Simulation summary

r2SCAN with a full core hole gives an O atom (neighbours Ga at 1.84 Å (which has 4 O), Zn at 1.89 Å (4 O), Zn at 1.95 Å (4 O)) in amorphous InGaZnO4 of low density (5.53 g/cm³) (defect-free, quenched sample 8, 1 eV broadening, energy scale calibrated to ZnO's measured peak) (remark: such values missed their lab check; a learned potential made the glass) a rising-edge energy at 0.25 Mb in the O K-edge absorption spectrum of 532.24 eV, an O K-edge XAS centroid (528–548 eV) of 538.46 eV, a photon energy of the 1st of 2 absorption maxima at the oxygen K edge of 535.5 eV and a hν at the 2nd of 2 O K-edge absorption maxima of 543.4 eV. LAK with a full core hole on r2SCAN geometries gives an O atom (neighbours Zn at 1.86 Å (which has 4 O), In at 2.09 Å (5 O), In at 2.09 Å (6 O)) in a-InZnO (In:Zn = 2:1) (defect-free, quenched sample 6, 1 eV broadening, energy scale calibrated to ZnO's measured peak) (remark: such values missed their lab check; a learned potential made the glass) a rising-edge energy at 0.25 Mb in the O K-edge absorption spectrum of 531.19 eV, an O K-edge XAS centroid (528–548 eV) of 538.56 eV, a photon energy of the 1st of 4 absorption maxima at the oxygen K edge of 534.1 eV, a hν at the 2nd of 4 O K-edge absorption maxima of 537.9 eV, a hν at O K-edge XAS peak 3 of 4 of 540.0 eV and an O K-edge XAS peak position (4th of 4 peaks) of 544.2 eV.